Calculated properties

* Cs₂AuSbBr₆ [P4/mmm]: PET-MAD-S 1.6 (machine-learned potential) lowest Γ-point phonon frequency excluding acoustic modes (imaginary reported as negative) 20.02 cm-1
* zinc blende SiGe, ε_biax = +0.8% in the (110) plane: DFT-PBEsol lowest Γ-point phonon frequency excluding acoustic modes (imaginary reported as negative) 398.8 cm-1
* Ag₂PdH₄ [I4/mmm]: DFT-PBE lowest Γ-point phonon frequency excluding acoustic modes (imaginary reported as negative) -385.0 cm-1
* SnSi3C4 [P3m1]: DFT-PBEsol lowest Γ-point phonon frequency excluding acoustic modes (imaginary reported as negative) 111.1 cm-1
* HfTiNbVN4 [P2/m]: PET-OMat-S (machine-learned potential) lowest Γ-point phonon frequency excluding acoustic modes (imaginary reported as negative) -165.6 cm-1
* Cd₂PbGeAs₄ [I4̄]: PET-OMat-S (machine-learned potential) lowest Γ-point phonon frequency excluding acoustic modes (imaginary reported as negative) 36.10 cm-1
* w-BN [P63mc], -2% biaxial strain in the (10-10) plane: DFT-PBE lowest Γ-point phonon frequency excluding acoustic modes (imaginary reported as negative) 468.5 cm-1
* Na₂O [Pn3̄m], in the Ag₂O lattice: PBE+D3 lowest Γ-point phonon frequency excluding acoustic modes (imaginary reported as negative) -136.2 cm-1
* Sc₂Se₂Te, nanosheet, isotropic in-plane strain of +3.6%: MACE-MPA-0+D3(BJ) (machine-learned potential) lowest Γ-point phonon frequency excluding acoustic modes (imaginary reported as negative) 54.91 cm-1
* YSc2Al3N6 [Cm]: PET-OMat-S (machine-learned potential) lowest Γ-point phonon frequency excluding acoustic modes (imaginary reported as negative) 108.2 cm-1
* CrSi4NbN6 [P-3m1]: PET-OMat-S (machine-learned potential) lowest Γ-point phonon frequency excluding acoustic modes (imaginary reported as negative) -162.4 cm-1
* LaH₂F [P6/mmm], uniaxial strain ∥ [112̄0]: -3%, transverse dimensions constant: DFT (r2SCAN) lowest Γ-point phonon frequency excluding acoustic modes (imaginary reported as negative) 49.17 cm-1, one-third of the trace of the high-frequency dielectric tensor 3.579
* Sn₃SSe₂ [P3̄m1], in the Pb₃SSe₂ lattice: DFT-PBE lowest Γ-point phonon frequency excluding acoustic modes (imaginary reported as negative) -80.16 cm-1
* SnSi₃O₈ [C2/m], ε_biax = +1% in the (010) plane: DFT-PBEsol lowest Γ-point phonon frequency excluding acoustic modes (imaginary reported as negative) 164.5 cm-1, one-third of the trace of the high-frequency dielectric tensor 3.767, directionally averaged long-wavelength refractive index 1.941
* Li₂CdSiSe₄ [I4̄]: PET-MAD-S 1.6 (machine-learned potential) lowest Γ-point phonon frequency excluding acoustic modes (imaginary reported as negative) 60.26 cm-1
* beta-Si₃N₄, uniaxial strain ∥ [0001]: +2.25%, transverse dimensions constant: non-SCC DFTB (tight binding) lowest Γ-point phonon frequency excluding acoustic modes (imaginary reported as negative) 138.2 cm-1
* Ga₈Te₃Se₃S₂ [P3m1]: MACE-MPA-0+D3(BJ) (machine-learned potential) lowest Γ-point phonon frequency excluding acoustic modes (imaginary reported as negative) 14.90 cm-1
* MgY₂S₄ [P6̄m2], in the MgY₂Se₄ lattice: PET-OMat-S (machine-learned potential) lowest Γ-point phonon frequency excluding acoustic modes (imaginary reported as negative) 57.26 cm-1
* Sr2ZrTaO6 [P4/mmm]: MACE-MPA-0 (machine-learned potential) lowest Γ-point phonon frequency excluding acoustic modes (imaginary reported as negative) -118.0 cm-1
* SnGeSi₄ [Imm2], -2.25% (001) biaxial strain, out-of-plane dimension fixed: DFT-PBEsol lowest Γ-point phonon frequency excluding acoustic modes (imaginary reported as negative) 63.16 cm-1
* LiAgIn₂S₄ [I4̄]: PET-OMAD-S (machine-learned potential) lowest Γ-point phonon frequency excluding acoustic modes (imaginary reported as negative) 56.13 cm-1
* hcp Mg, -3.6% (112̄0) biaxial strain, out-of-plane dimension fixed: DFT-PBE lowest Γ-point phonon frequency excluding acoustic modes (imaginary reported as negative) 133.2 cm-1
* W2Mo [P-3m1], +1.5% biaxial strain in the (0001) plane: PET-MAD-S 1.6 (machine-learned potential) lowest Γ-point phonon frequency excluding acoustic modes (imaginary reported as negative) 153.7 cm-1
* trigonal Te [P3₁21], P = 2 GPa: PBE+D3(BJ) lowest Γ-point phonon frequency excluding acoustic modes (imaginary reported as negative) 80.49 cm-1
* MgHgSe₂ [R3m]: DFT (LDA) lowest Γ-point phonon frequency excluding acoustic modes (imaginary reported as negative) 15.10 cm-1
* ThRu2Pb2 [I4/mmm]: PET-OMat-S (machine-learned potential) lowest Γ-point phonon frequency excluding acoustic modes (imaginary reported as negative) -32.56 cm-1
* GaB₇N₄As₄ [Pmm2]: GFN1-xTB (tight binding) lowest Γ-point phonon frequency excluding acoustic modes (imaginary reported as negative) -230.9 cm-1
* Pd₉Al₂Ge [P3̄m1]: SevenNet-l3i5 (machine-learned potential) lowest Γ-point phonon frequency excluding acoustic modes (imaginary reported as negative) -37.66 cm-1
* MnCo₃ [P4/mmm]: MEAM (force field) lowest Γ-point phonon frequency excluding acoustic modes (imaginary reported as negative) 190.0 cm-1
* GaS, nanosheet, isotropic in-plane strain of +2.4%: PET-OMat-S (machine-learned potential) lowest Γ-point phonon frequency excluding acoustic modes (imaginary reported as negative) 71.26 cm-1
* Au₅Sb [R32]: vdW-DF2 lowest Γ-point phonon frequency excluding acoustic modes (imaginary reported as negative) 38.53 cm-1
* GaAlAs₂ [R3m]: DFT-PBEsol lowest Γ-point phonon frequency excluding acoustic modes (imaginary reported as negative) 52.69 cm-1